Computed values

[LAK] BP (P63/mmc), neutral B vacancy, 48-atom cell, P-rich (remark: doubtful: it includes the strain energy of another functional's geometry): defect formation enthalpy ΔHf = 4.4 eV
[r²SCAN] GaInSc2O6 (R3): average electronic part of the relative permittivity = 4.321, n∞ (orientational average) = 2.079, Δn (ne − no) = -0.053
[r2SCAN+rVV10] CdPd2La2 (P4/mbm), (101) facet, 7.0 Å thick layer: calculated E_gap = 0.0 eV
[WC] VNbO4 (I41md), (110) surface, 9.4 Å film: DOS within ~0.2 eV of EF = 0.417 states/eV per atom, degree of spin polarisation around EF = 100 %, maximum local spin moment = 1.753 μ_B
[HSE06@PBE] α-AlLiO2 (R-3m), (11-20) facet, 7.1 Å thick layer: ionisation energy = 7.0 eV
[GGA-PBEsol] ZnSe, thin (110)-oriented layer, approximately 8 Å thick, with O on the outermost Se sites: ionisation energy = 5.5 eV
[PET-OMAD-S (machine-learned potential)] In2GaSb3 (P3m1), neutral Ga vacancy, under +2% of biaxial strain in the (0001) plane ({111} on the underlying cubic axes), 24-atom cell, from the pure elements: defect formation enthalpy ΔHf = 2.1 eV
[r2SCAN+D3(BJ)] BiSb3Se3Te3 (Cm), two-dimensional structure, 2 layers thick: ionisation energy = 5.1 eV
[AM05] Ag4Na4SeSTe2 (I4mm), neutral selenium-on-silver antisite defect, 24 atoms per supercell, pure elements as reference (remark: doubtful: it includes the strain energy of another functional's geometry): defect formation enthalpy ΔHf = 1.2 eV
[WC] NiP (Pbca), (010) facet, 6.9 Å thick layer: electron work function = 5.2 eV
[r²SCAN] Al2Cu3Pt5 (C2/m), substitutional gold on the platinum site (next to 6 Cu and 6 Pt), 1 out of 15: DOS within ~0.4 eV of EF = 0.449 states/eV per atom
[EAM (force field)] Ni4Fe3 (C2/m), (001) facet, 11.6 Å thick layer: γ_surf = 1.9 J/m^2
[GGA-PBE] WVS2Se2 (P3m1), neutral S-on-V antisite, 24-atom cell: DOS within ~0.4 eV of EF = 0.275 states/eV per atom, net spin magnetic moment per cell = 0.000 μ_B, maximum local spin moment = 0.000 μ_B
[PBE+D3(BJ)] 2H-WS2, at a (0001) biaxial strain of +2%: calculated largest eigenvalue gap in the neighborhood of the Fermi level = 0.854 eV, calculated E_LUMO − E_HOMO = 0.854 eV [measured: unstrained WS2 (2H, P63/mmc): band gap = 1.4 eV (bulk, indirect)]
[SevenNet-0 (machine-learned potential)] Sc2LiNaF8 (P2/m): mean atomic volume = 12 A^3/atom
[r²SCAN] SnSiGe2 (R3m), (11-20) facet, H-terminated 4.1 Å slab: calculated E_gap = 2.2 eV
[r²SCAN] CdMgS2 (R3m), (11-20) facet, 4.1 Å thick layer: E_vac − E_CBM = 3.4 eV
[RPBE+D3] AlGaInP3 (Imm2), substitutional antimony on the phosphorus site (next to 2 Al and 2 In), 1 out of 15 (remark: doubtful: it includes the strain energy of another functional's geometry): substitutional energy = 1.0 eV
[HSE06@PBE] AlCl3 (C2/m), two-dimensional structure, 2 layers thick: ionisation energy = 8.8 eV
[GGA-PBE] ZnCd2S3 (Imm2), neutral missing zinc atom, 30 atoms per supercell, pure elements as reference: defect formation enthalpy ΔHf = 4.2 eV
[GGA-PBE] Ni3S2, thin (10-11)-oriented layer, approximately 12 Å thick, with Al on the outermost Ni sites: DOS within ~0.2 eV of EF = 0.543 states/eV per atom
[GGA-PBEsol] Ge3Si3N8 (Pm), neutral missing silicon atom (site 1 of 3), 28 atoms/cell (remark: doubtful): maximum local spin moment = 0.352 μ_B
[LDA] SnTiSe4 (P3m1), substitutional antimony on the selenium site (site 3 of 4), 1 out of 16: calculated E_LUMO − E_HOMO = 0.000 eV
[GGA-PBE] Mo, (001) facet, 9.5 Å thick layer: γ_surf = 3.2 J/m^2 [measured: Mo (Im-3m): mean surface energy = 1.96 J/m² (solid-vapor, at the melting point)]
[r²SCAN] AlInN2 (P3m1): calculated largest eigenvalue gap in the neighborhood of the Fermi level = 0.619 eV, calculated E_LUMO − E_HOMO = 0.619 eV [measured: Al0.5In0.5N (alloy, wurtzite, P63mc): optical gap = 2.56 eV (film, sputtered on sapphire, degenerate n-type 10^20-10^21 cm-3, Burstein-Moss shifted)]
[r²SCAN] GaSb, (110) facet, 13.0 Å thick layer: ionisation energy = 4.7 eV [measured: ionisation energy = 4.76 eV (single crystal, (110) face, photoelectric threshold)]
[AM05] TaSiC2 (R3m) (remark: doubtful: the average over energy may be far from the value at the Fermi level itself, and can even change the other way): DOS within ~0.4 eV of EF = 0.345 states/eV per atom
[PBEsol+U] HfTiO4 (I-4m2), (100) surface, 5.8 Å film: E_vac − E_CBM = 3.7 eV
[r2SCAN+D3(BJ)-ATM] TiSiO4 (F-43m) (remark: doubtful): conduction-band effective mass = 3.82 m0
[SCAN] MoSSe (P-3m1), sheet, 3 layers (remark: doubtful): ionisation energy = 4.8 eV
[r²SCAN] HfTiS2Se2, In substituting for Hf in a sheet, 25% In: DOS within ~0.4 eV of EF = 0.142 states/eV per atom
[GGA-PBE] GaIn2PAs2 (Imm2): ΔEf = -0.3 eV/atom